[DFT-r2SCAN] C-type Y2O3, Zn dopant on an Y site, ground-state structure at each charge state q (remark: not checked against measurements): lowest principal value of the elastic dipole tensor for q = -1, EF = E_VBM (positive = expansive) = -6.7 eV, P2 (principal elastic dipole components ordered P1 ≤ P2 ≤ P3, positive = expansive), q = -1, EF = E_VBM = -6.7 eV, elastic dipole tensor, max. principal value (q = -1, EF at VBM, > 0 for expansion) = -2.8 eV
[DFT-HSE06] diamond cubic Si (Fd-3m), interstitial C next to interstitial H, net spin 1 μB at charge 0 and 0 μB at charge -1 (remark: such values missed their lab check): energy released on relaxing charge state 0 from the equilibrium geometry of charge state -1 to its own = 0.23 eV, Huang–Rhys factor in charge state 0, starting from the geometry of charge state -1 = 12, effective harmonic phonon energy of the q = 0 potential energy curve in the 0/-1 configuration coordinate diagram = 19 meV, energy released on relaxing charge state -1 from the equilibrium geometry of charge state 0 to its own = 0.17 eV, Huang–Rhys factor in charge state -1, starting from the geometry of charge state 0 = 9.1, effective harmonic phonon energy of the q = -1 potential energy curve in the 0/-1 configuration coordinate diagram = 19 meV
[DFT-HSE06] 2H-MoS2 (P63/mmc), interstitial N (remark: a lower state may be missing; this method missed its lab check): (0/−) thermodynamic transition level above the valence band edge = 0.69 eV, (0/−) thermodynamic transition level below the conduction band edge = 0.76 eV
[r2SCAN+rVV10//rev-vdW-DF2] dissociation of adsorbed RuO3 into adsorbed RuO2 and O on N-precovered Ru(0001) (5.9 N atoms per nm²), periodic surface cell of 1.02 square nanometres (remark: the same calculation in rev-vdW-DF2 missed its lab check on clean surfaces' barriers): ETS − EIS, with the adsorbed reactant as initial state = 0.20 eV, reverse activation energy relative to the separately adsorbed products = 0.59 eV, change in transition-state energy from the clean surface, with both energies relative to the gas = 1.38 eV
[DFT-PBEsol] monoclinic ZrO2 (P21/c) alloyed with Ca and W at 6.25% and 6.25% of the metal sites, respectively, zero stress, one Zr28Ca2W2O64 special quasirandom structure (SQS): mean strain-clamped static permittivity, electronic plus ionic = 21.9, minimum principal static dielectric constant (clamped, constant strain) = 17.7, intermediate principal component of the static permittivity tensor (clamped) = 23.1, ε_max^S (static, largest principal value) = 24.8
[RPBE ΔSCF on r2SCAN+rVV10 geometries] pristine Cu(111), C atom (bonded to 2 F and C, and to Cu of the surface; one of 2 alike) of intact adsorbed C2F4, θ = 1.14 nm⁻² (remark: its lab check passed, but had no case like this): C 1s BE (vs. EF, one-point calibration to experiment) = 286.76 eV
[r2SCAN+rVV10] Co_4 cluster on monolayer MoSe2, lowest-lying isomer found, unreacted with the support (remark: this method missed its lab check; rests on an intact structure that is metastable against reacting with the surface; the reference is hcp Co, though this method puts fcc lower): formation energy per atom with respect to bulk metal = 2.26 eV
[DFT-r2SCAN] CoSi2 (Fm-3m, #225), freestanding [100]-oriented nanowire, 0.42 nm in diameter,, modeled as a periodic Co2Si4 cell of 6 atoms: fraction of bulk bonds broken in the ideal cut (bond cutoff 2.76 Å) = 50 %, fraction of undercoordinated atoms in the ideal bulk-cut structure = 100 %
[DFT-r2SCAN] 4H-SiC, interstitial Ar diffusion, path: the lowest for long-range travel within one plane, charge 0 (remark: it may have changed its form; not checked against measurements): diffusion barrier at +2% equibiaxial strain in the (001) plane = 2.055 eV
[r2SCAN+rVV10] fluorinated (0001) surface of wurtzite ZnO (initial bridging F coverage 5.6 nm⁻²) at an adsorbed HF coverage of 3.7 nm⁻², in-plane supercell area: 1.08 nm2 (remark: a rebuilt layer, which a real surface needn't reach; the polar slab has an unscreened field): valence-band maximum (VBM) of the upper half-slab on the absolute vacuum scale = -5.84 eV, conduction band minimum of the slab's upper half relative to vacuum = -4.15 eV
[HSE06 on r2SCAN geometries] amorphous indium gallium zinc oxide with an atomic ratio of In:Ga:Zn = 4:1:1, O atom (bonded to 3 In at 2.06 to 2.11 Å), pristine, quenched model 1 (remark: such values missed their lab check; a learned potential made the glass): ¹⁷O QCC (C_Q) = 5.07 MHz
[rev-vdW-DF2] Ge in place of one Nb atom 0.7 Å below the Si-terminated NbSi2(10-12) surface, Ge relaxes off the site (remark: this method missed its lab check on pure metals; a host atom moved far off its site): substitutional energy of Ge at the Nb site (μ_Ge and μ_Nb from the pure solids) = 1.87 eV, ΔE_seg (this site minus the equivalent site at 4.1 Å depth) = -2.41 eV
[r2SCAN-D4//ωB97X-D3(BJ)] the gas-phase dissociative electron attachment e⁻ + 1,3-C4H6 → CH2CHCCH2⁻ + H, parent molecule: 1,3-butadiene (remark: not checked against measurements): 0 K thermochemical limit for the reaction = 3.43 eV
[r2SCAN ΔSCF on r2SCAN+rVV10 geometries] bare NiAl(110) surface, Mo atom (bonded to 5 Cl, and to Ni of the surface) of intact adsorbed MoCl5, θ = 1.08 nm⁻² (remark: not checked against measurements; may be in another magnetic state; about the mean of a spin-split line; less sure for a transition metal in a compound): vacuum-referenced Mo 3d5/2 binding-energy shift from Mo bonded to 6 C in gas-phase molybdenum hexacarbonyl (using the adsorbate-free surface's work function) = -2.16 eV, initial-state part of the Mo 3d5/2 shift (relative to Mo bonded to 6 C in gaseous hexacarbonylmolybdenum, after adding the adsorbate-free surface's work function) = 1.47 eV, final-state (screening) part of the Mo 3d5/2 shift (relative to Mo bonded to 6 C in gaseous hexacarbonylmolybdenum, after adding the adsorbate-free surface's work function) = -3.63 eV
[transition-state theory on HSE06-D3(BJ)//r2SCAN+rVV10] amorphous SiO2 with 4.1 OH per 100 Å² of surface, reaction O-H* + TiI4 → O-TiI3* + HI, 1.45 nm² supercell, gas pressure 10 Pa (remark: r2SCAN+rVV10 missed its lab check on sticking probabilities; a lower path may exist; one patch of a glass that a learned potential made; the slab has a lower form): log10 of the site-normalized net reaction rate in s⁻¹ at 150 °C, with competing channels neglected = 4.0, log10 of the site-normalized net reaction rate in s⁻¹ at 250 °C, with competing channels neglected = 3.8, log10 of the site-normalized net reaction rate in s⁻¹ at 350 °C, with competing channels neglected = 3.1, log10 of the site-normalized net reaction rate in s⁻¹ at 450 °C, with competing channels neglected = 2.4
[B2GP-PLYP-D3(BJ)//ωB97X-D3(BJ)] gas-phase dissociative electron attachment e⁻ + Bi(NMe2)3 → Bi(NMe2)2⁻ + NMe2 (remark: not checked against measurements): 0 K thermochemical limit for the reaction = 0.73 eV
[r2SCAN+rVV10] otherwise Cl-covered Si(001)-2×1, reaction C2H4(g) → C2H4* (addition to dangling bonds; one C atom bonds to each site) at the two atoms of one dimer (bare Ge and bare Ge), 2.36 nm² cell: bond length d_C–Ge in the reaction product (shorter of two new bonds) = 2.02 Å, final-state C–Ge bond length (longer of the two bonds formed) = 2.02 Å
[ωB97M-V//r2SCAN+rVV10] amorphous Si3N4 with 4.3 NH2 and 4.3 NH per nm², carrying the product of Mo(CO)6 → Mo(CO)5* + CO, reaction Mo(CO)5* + H2 → Mo(CO)5(H2) (which leaves the surface), 1.16 nm² periodic slab model (remark: not checked against measurements; its edge-sharing tetrahedra may be unusually reactive; one patch of a glass that a learned potential made; the slab has a lower form): reaction barrier from the adsorbed state = 0.99 eV, TS energy relative to separated reactants = 0.88 eV, adsorbed-product state energy with respect to the isolated reactants = 0.40 eV, overall reaction energy, separated reactants to separated products = 1.07 eV, reaction energy for desorption of the gaseous product = 0.67 eV
[a collision-limit estimate on ωB97M(2)//PBE0-D3(BJ) with Lindemann falloff] gas-phase reaction CHCCHCCHCHO → CHCCCCHCHO + H (remark: not checked against measurements): common logarithm of an upper bound to k in s⁻¹ at 300 °C, N2 bath gas at 100 Pa = -14.5
[a collision-limit estimate on r2SCAN-D4//PBE0-D3(BJ)] gas-phase reaction SiH3(SiMe3) → SiH3 + SiMe3 (remark: not checked against measurements): log10 of an upper bound on the high-pressure rate constant in s⁻¹ at 200 °C = -15.0, log10 of an upper bound on the high-pressure rate constant in s⁻¹ at 300 °C = -9.2, log10 of an upper bound on the high-pressure rate constant in s⁻¹ at 400 °C = -5.1
[r2SCAN ΔSCF on r2SCAN+rVV10 geometries] hydroxylated monoclinic HfO2(-111), with 2.3 terminal OH and 2.3 bridging OH per nm², O atom (in C3H9HfO3; bonded to C and Hf) of the adsorbed product of the step O-H* + Hf(OMe)4 → O-Hf(OMe)3* + MeOH, coverage 0.76 per nm² (remark: not checked against measurements; the product may have lower forms): change in oxygen 1s binding energy from that of oxygen bonded to carbon and hafnium in hafnium(IV) methoxide vapour = -0.09 eV, initial-state part of the O 1s shift (relative to O bonded to C and Hf in gaseous Hf(OMe)4) = 0.91 eV, final-state (screening) part of the O 1s shift (relative to O bonded to C and Hf in gaseous Hf(OMe)4) = -1.00 eV
[HISS] V_O in amorphous In-Zn-O (In:Zn = 1:3 at. ratio), simulation cell of 153 atoms, sample ID 1, Fermi level at the conduction band bottom, energies vs. ½O2 (remark: a learned potential made the glass; not checked against measurements): E_f + Em (lowest formation energy, long-range migration barrier), q = +2 = 4.18 eV
[r2SCAN on r2SCAN+rVV10 geometries] Sc dopant on the Hf site at the 180° (010) domain wall in orthorhombic Pca2_1 Hf0.5Zr0.5O2, for a defect in the -1 charge state at (0, 0, 0) of the nonpolar parent cell, one per 53 Å² of wall, cation layers alternating along c, tetragonal distortion inverted, polar layers in registry, Pbca-like wall advancing as O moves through the cation plane (remark: not checked against measurements): domain-wall motion barrier without the defect, for the same wall area = 0.774 eV
[DFT-r2SCAN] Ga2O3 (C2/m, #12), β-Ga₂O₃ prototype, setting b < c < a, β = 104°, shear in the (100)[011] slip system, other σij = 0: length of the most stretched Ga–O bond at 17.5% shear strain = 2.094 Å, length of the most stretched Ga–O bond at 21% shear strain = 2.142 Å, length of the most stretched Ga–O bond at 21.9% shear strain = 2.192 Å, length of the most stretched Ga–O bond at 22.3% shear strain = 2.223 Å